DFT results

We ran r2SCAN+rVV10 with HSE06 band edges on a Bi atom occupying a Ge lattice site in cristobalite-like GeSe2 in I-42d (μi = μi(pure element) for every species) (remark: not converged with the cell's size; not checked against measurements) and found that its formation energy with Fermi level in mid gap is 0.97 eV and its most stable charge with Fermi level in mid gap is -1 e.
We ran RPBE on r2SCAN geometries on an excess Li atom in non-crystalline Ru46W28N26 (geometry-optimized from the largest cavities, site average) (remark: not checked against measurements; a learned potential made the glass; the glass settled further at some sites) and found that its solution energy (against bulk Li) is -0.69 eV.
When the band of the skeletal bend at CH bonded to two C and Hf (the lower in wavenumber of 2 such; 2 modes per cell) at the reacting site before the step O-Hf(C5H5)(OH)2* + H2O → O-Hf(OH)3* + CpH (earlier: HfCp(NMe2)3 binds at O-H and loses NMe2 as HNMe2, then H2O replaces the grafted group's NMe2 with OH, releasing HNMe2 (twice)) on α-cristobalite SiO2(101) surface with 4.9 single silanol groups per nm² (cell covering 1.6 square nanometres) is calculated with r2SCAN+rVV10 (remark: not checked against measurements), the infrared intensity (per cell, field normal to the surface) is 0.4 km/mol.
We ran r2SCAN+rVV10 on Ca-doped layered hexagonal ZnO (25% of cation sites, layers held flat) (epitaxial constraint: wurtzite-phase (0001), biaxial strain 0%, single quasirandom configuration, Zn36Ca12O48) (remark: not checked against measurements) and found that its energy relative to the wurtzite film is 154.7 meV per formula unit.
We ran PBE0-D3(BJ)/SMD//B3LYP-D4 on the aqueous cleavage of the Si-N bond of Si(NHSiH3)2F-NHSiH3 (a cluster model of silicon nitride) by H3PO4 with H3O⁺ (3 further explicit waters, etchant at 1 mol/L, its parts already together, associative path) (remark: this method missed its lab check; the change with temperature is unreliable; ωB97M-V's Si-N barriers are far below those from measured etch rates) and found that its log10 of the Eyring rate per bond in s⁻¹ (80 °C, 1 mol/L of preassociated etchant) is 6.7 and its log10 of the Eyring rate per bond in s⁻¹ (160 °C, 1 mol/L of preassociated etchant) is 6.0.
When Hf(CH2)(CH3)Cp2 adsorbed on Si-terminated HfSi(210) (axes b < c < a) is calculated with rev-vdW-DF2, the shortest bond from adsorbate Hf to surface Si is 2.83 Å, the shortest bond from adsorbate Hf to surface Hf is 3.71 Å, the shortest bond from adsorbate C to surface Si is 1.92 Å, the shortest bond from adsorbate C to surface Hf is 2.45 Å, the shortest bond from adsorbate H to surface Hf is 2.19 Å and the longest Hf-C bond length within the adsorbate is 2.57 Å.
When V_O near the a-ZrO2/a-Al2O3 interface (3-coordinated site (all Al) in amorphous Al2O3, 4.1 Å away from interface 1) is calculated with r²SCAN (remark: one site in one model; a nearby site is lower; a lower state of another sort isn't counted; includes a wider rearrangement of the stack; not converged with the cell's size; a lower structure may be missing; the same calculation in HSE06 missed its lab check), the transition level above valence band of amorphous ZrO2 (+2/+1) is 3.27 eV.
We ran TASK on N on Si's site near the interface of SiO2 on Si(001) (model 2) (located in Si, interface 1 at a distance of 3.1 Å) (remark: one site in one model; the same calculation in HSE06 missed its lab check) and found that its transition level above valence band of Si (0/-1) is 0.77 eV.
When Cu(Me-amd) adsorbed on Al-terminated θ-CuAl2(001) precovered with 2.7 CH3CH(CH2)CH3 per nm² (1.46 nm² cell, Me-amd: N,N'-dimethylacetamidinate) is calculated with r2SCAN+rVV10//rev-vdW-DF2 (remark: the same calculation in rev-vdW-DF2 missed its lab check on clean surfaces; the surface itself rearranges; the search may have missed a lower arrangement of the layer), the adsorption energy (negative if bound) is -5.05 eV.
When an O atom (bonded to 3 In; 3.62 Å from the defect) at an O vacancy with one H 3.8 Å away (charge -1; as H on metal; the missing O was bonded to 3 In; the metals nearest to the vacant site are In at 1.8 Å, In at 1.9 Å, In at 2.2 Å, In at 3.5 Å and In at 3.5 Å) in a-In2O3 is calculated with r²SCAN (remark: such values missed their lab check; a learned potential made the glass; it may ionize in a larger cell; metals trap two of the electrons, and in HSE06 such forms are almost never as stable as charge +1; the sign means little, as η is near 1), the quadrupole coupling C_Q of ¹⁷O is 4.10 MHz and the field-gradient asymmetry η is 0.97.
We ran RPBE at r2SCAN's lattice on a pair made of a C atom occupying an Al lattice site and a La atom occupying an Al lattice site in α-Al2O3 in R-3c (charge state +1, C1 symmetry) and found that its mean distance from C to 3 O neighbours (for the defect's C) is 1.302 Å.
When the gas-phase insertion Ti(N(CH3)2)2Cl2 + SiCl2 → Ti(N(CH3)2)2(SiCl3)Cl is calculated with transition-state theory with Eckart tunneling on r2SCAN-D4//ωB97X-D3(BJ) (remark: the same calculation in ωB97M-V missed its lab check on rates; overstated, as the saddle lies below the reactants; may be far slower at low pressure), the log10 of the rate constant in cm³ molecule⁻¹ s⁻¹ (100 °C, high-pressure limit) is -10.0, the log10 of the rate constant in cm³ molecule⁻¹ s⁻¹ (200 °C, high-pressure limit) is -11.1, the log10 of the rate constant in cm³ molecule⁻¹ s⁻¹ (300 °C, high-pressure limit) is -11.9 and the log10 of the rate constant in cm³ molecule⁻¹ s⁻¹ (400 °C, high-pressure limit) is -12.4.
We ran HISS on amorphous indium gallium magnesium oxide (In:Ga:Mg = 1:1:1 in atomic ratio) with interstitial hydrogen (remark: a learned potential made the glass; not checked against measurements) and found that its standard deviation over samples of the transition level (+1/-1, between each charge's most stable site, counting only the hydride at -1) is 0.17 eV and its standard deviation over samples of the transition level (+1/-1, between each charge's most stable site) is 0.22 eV.
We ran LAK on r2SCAN geometries on an O atom (bonded to 2 Ga and 1 Zn; 2.83 Å from the defect) at an O vacancy (charge 0; the missing O was bonded to 2 Ga and 1 Zn; nearest metals Ga at 1.5 Å, Ga at 1.6 Å, Zn at 2.2 Å, Zn at 3.6 Å and Zn at 3.6 Å) in amorphous In-Ga-Zn oxide (In:Ga:Zn = 1:4:1) (remark: such values missed their lab check; a learned potential made the glass) and found that its quadrupole coupling C_Q of ¹⁷O is 4.23 MHz.
We ran r²SCAN on Ca-vacancy-assisted migration of Ca-site Ti in CaF2 in Fm-3m (path: the lowest for long-range travel, charge 0) (remark: a rival form or path lies close; not checked against measurements) and found that its migration volume (positive if pressure raises the barrier) is 7.3 Å³, its slope of the migration barrier with tensile biaxial strain in the (001) plane (minimum over orientations) is -104 meV/%, its slope of the migration barrier with tensile biaxial strain in the (001) plane (maximum over orientations) is 16 meV/%, its slope of the migration barrier with tensile strain under uniaxial stress along [110] (minimum over orientations) is -78 meV/% and its slope of the migration barrier with tensile strain under uniaxial stress along [110] (maximum over orientations) is 87 meV/%.
When a pair made of an In atom occupying a Cd lattice site and a Na atom occupying a Cd lattice site in zinc-blende CdTe (charge 0, atom: Na with 4 Te at 2.94 to 2.98 Å, part of the defect) is calculated with r²SCAN, the Bader charge of Na (ground state) is 0.81 e.
When substitutional defect Cr_W in an unsupported 2H-WTe2 sheet one monolayer thick is calculated with r2SCAN+rVV10, the most stable charge with Fermi level in mid gap is 0.00 e.
We ran HSE06 on a Si antisite on the C site in 3C-SiC in F-43m (3C polytype, charge +1, spin 1/2, about Cs symmetry, nucleus: Si with 3 C at 1.85 Å and 1 Si at 2.24 Å, 2.24 Å from the atom with the most spin) (remark: the isotropic part lacks core polarization) and found that its principal ²⁹Si hyperfine value (smallest in size) is 22.4 MHz, its principal ²⁹Si hyperfine value (middle in size) is 22.7 MHz and its principal ²⁹Si hyperfine value (largest in size) is -51.0 MHz.
We ran RPBE on r2SCAN geometries on an excess K atom in non-crystalline Mo2C (geometry-optimized from the largest cavities, site average) (remark: the same calculation in r2SCAN missed its lab check; a learned potential made the glass; single hops understate the barrier to diffusion) and found that its barrier of the easiest single hop is 3.91 eV and its solution energy at the easiest hop's saddle (against bulk K) is 8.45 eV.
When vacancy-assisted Ir migration in TiN in Fm-3m (substitutional on the N site, paired with V_N) is calculated with optB86b-vdW on r2SCAN geometries (remark: not checked against measurements; activation energies built on it missed their lab check), the migration barrier (in all three dimensions) is 3.15 eV and the top of the highest hop in which the guest moves (above the lowest guest-vacancy pair) is 1.23 eV.
We ran r2SCAN molecular dynamics on the aluminum recoil atom in AlSb in F-43m (primary knock-on atom with 4 bonds to Sb, initial velocity along [-1 1 0.2], 43° from head-on with a bonded neighbor, aimed 0.6 Å wide of the Al atom 4.3 Å ahead, 144-atom system at 0 K) (remark: not checked against measurements; from the kinematics of one head-on collision with a free atom) and found that its minimum Xe ion energy to give the threshold recoil (for any lasting damage) is 16.8 eV and its minimum electron energy to give the threshold recoil (for any lasting damage) is 106 keV.
When Si on Ga's site next to a vacancy of Ga in wurtzite GaN in P63mc (net spin 2 μB at charge 0 and 1 μB at charge -1) is calculated with HISS (remark: the spin is unsure; such values missed their lab check), the relaxation energy (charge 0, from the geometry of charge -1) is 0.71 eV, the Huang Rhys factor (charge 0, from the geometry of charge -1) is 16, the effective phonon energy (charge 0, along the 0/-1 configuration coordinate) is 38 meV, the relaxation energy (charge -1, from the geometry of charge 0) is 0.74 eV, the Huang Rhys factor (charge -1, from the geometry of charge 0) is 16 and the effective phonon energy (charge -1, along the 0/-1 configuration coordinate) is 41 meV.
We ran PBE0-D3(BJ) on r2SCAN+rVV10 geometries on the reaction Al-O + HCl → Al-Cl + H-O of one molecule with one Al-O bond in Zr2Al2O7 (amorphous) (one typical bond, r(Al–O) = 1.81 Å, CN(attacked Al) = 5 O, CN(leaving O) = 1 Al + 2 Zr, θ at O = 101°, 125° relative to the bond) (remark: the same calculation in r2SCAN+rVV10 missed its lab check on reaction energies; a learned potential made the glass; other bonds change too; the search is unsure in glasses with a metal; the molecule falls apart with no barrier; the attacked bond doesn't fully break) and found that its reaction energy (from the free gas and the empty glass, negative if favourable) is 1.37 eV.
We ran RPBE//r2SCAN+rVV10 on the etch step CHF3(g) → CHF2 (on 3 Re) + F (on 1 Re) (CHF3 breaking its C-F bond) on (0001)-oriented rhenium with a clean surface (simulation cell with a 1.05 nm² cross-section parallel to the surface) (remark: not checked against measurements) and found that its adsorption energy before reaction (negative if bound) is 0.20 eV, its reaction energy (from the separated reactants to the product) is 0.27 eV and its energy of the same dissociation (from the separated reactants to its lowest product found, which may be bonded otherwise than in the equation) is 0.21 eV.
When the etch step (*N)2SiF2 + H2O(g) → (*N)SiF2(OH) + *NH (H2O breaking the Si-N back bond; once the site has reacted with 1 HF; the site also has a dative bond to *NH2) on β-Si3N4(0001) slab covered with 6.0 F/nm² and 6.0 NH/nm² (computational cell spanning 1.50 nm² in the surface plane) is calculated with transition-state theory on HSE06-D3(BJ)//r2SCAN+rVV10 with a ωB97M-V cluster correction (remark: r2SCAN+rVV10 missed its lab check on barriers; a higher saddle may lie on the way; a lower path may exist), the log10 of the rate of crossing the barrier in s⁻¹ (from the gas at 1 Torr, per free site, 25 °C) is -13.6, the log10 of the rate of crossing the barrier in s⁻¹ (from the gas at 1 Torr, per free site, 250 °C) is -7.2, the log10 of the rate of crossing the barrier in s⁻¹ (from the gas at 1 Torr, per free site, 600 °C) is -3.8, the log10 of the rate constant of crossing the barrier in s⁻¹ (from the adsorbed state, 25 °C) is -9.4, the log10 of the rate constant of crossing the barrier in s⁻¹ (from the adsorbed state, 250 °C) is -0.9 and the log10 of the rate constant of crossing the barrier in s⁻¹ (from the adsorbed state, 600 °C) is 3.6.
When an O atom (neighbours Zn at 1.92 Å (which has 4 O), In at 2.10 Å (6 O), In at 2.15 Å (6 O), In at 2.25 Å (6 O)) in amorphous phase of In-Ga-Zn-O with 2:1:3 cation stoichiometry (quenched structure 1 without defects, reorganized into a lower-energy form, spectrum broadened by 1 eV, energy scale aligned using the measured ZnO peak) is calculated with LAK with a full core hole on r2SCAN geometries (remark: such values missed their lab check; a learned potential made the glass), the onset of the O K-edge absorption (where the cross-section reaches 0.25 Mb) is 531.90 eV, the centroid of the O K-edge absorption (over 528 to 548 eV) is 538.77 eV, the peak energy of the O K-edge absorption (1st of 2 peaks) is 533.8 eV and the peak energy of the O K-edge absorption (2nd of 2 peaks) is 541.8 eV.
We ran r2SCAN molecular dynamics on one impact of a neutral 25 eV He atom on W(100) without adsorbates (incidence: normal, impact parameters: 0.55 Å (first-layer W) and 1.49 Å (W, 1.5 Å deep), slab temperature: 0 K, depth origin: topmost host atom, positive downward) (remark: one trajectory, not a mean) and found that its kinetic energy of the projectile (at 0.4 fs) is 24.97 eV, its kinetic energy of the projectile (at 2.2 fs) is 24.90 eV, its kinetic energy of the projectile (at 4.1 fs) is 24.74 eV, its kinetic energy of the projectile (at 6 fs) is 23.71 eV, its kinetic energy of the projectile (at 8.5 fs) is 6.49 eV and its kinetic energy of the projectile (at 11.1 fs) is 20.68 eV.
When a surface Zn atom (bonded to 3 O, and to O of the adsorbate; 0.1 Å above the adsorbate-free surface's top heavy atom) beside reacted acetic acid (split into C2H3O2 (on Zn) and H (on O)) on clean wurtzite ZnO(10-10) (adsorbed at an areal density of 0.75/nm²) is calculated with PBEsol ΔSCF on r2SCAN+rVV10 geometries (remark: its calibration, in a metal, may not carry over; other products may be lower), the core-level Zn 2p3/2 binding energy (from the vacuum level of the adsorbate-free surface, calibrated to one measured line) is 1026.05 eV.
We ran r²SCAN on vacancy-assisted Ag migration in V2AlC in P63/mmc (substitutional on the Al site, paired with V_Al) (remark: this method missed its lab check; diffusion in real samples may be far faster) and found that its activation energy of diffusion with equilibrium vacancies (against bulk Al) is 3.89 eV.
We ran r²SCAN on a Ga atom (bonded to 4 O; 2.06 Å from the defect) at an O vacancy with two H 2.7 and 4.2 Å away (charge +2; as one H on metal and a hydroxyl; the missing O was bonded to 3 Ga; the metals nearest to the vacant site are Ga at 2.0 Å, Ga at 2.1 Å, Ga at 2.4 Å, Ga at 2.8 Å and Ga at 3.4 Å) in amorphous Ga-Zn-O with Ga:Zn = 5:1 (remark: not checked against measurements; a learned potential made the glass; without the cell's charged background, about 0.2 eV higher per unit of positive charge; with the core hole its sign may differ) and found that its initial-state Ga 1s binding-energy shift (relative to its element's mean in the defect-free film) is 0.42 eV and its initial-state Ga 1s binding-energy shift (relative to the same atom without the defect) is 0.60 eV.
We ran r2SCAN+rVV10 on the ligand transfer F* + Al(CH3)3 → CH3* + AlF(CH3)2, which hands CH3 to a top La atom (originally bonded to 9 F; already with 1 CH3 in place of as many F) on LaF3 (0001) surface (simulation cell with a 1.33 nm² cross-section parallel to the surface) (remark: this method missed its lab check on barriers; a higher saddle may lie on the way; a lower path may exist) and found that its activation barrier (from the adsorbed state) is 1.67 eV, its transition-state energy (relative to the separated reactants) is 0.13 eV and its reverse barrier (from the adsorbed products) is 0.39 eV.
We ran PW6B95-D3(BJ)//ωB97X-D3(BJ) on the gas-phase oxygen transfer IrH(CO)3 + N2O → IrH(O)(CO)3 + N2 (remark: the same calculation in ωB97M-V missed its lab check on transition metals' reaction enthalpies; a species has a lower, rearranged form) and found that its reaction enthalpy at 298 K is -47.7 kJ/mol.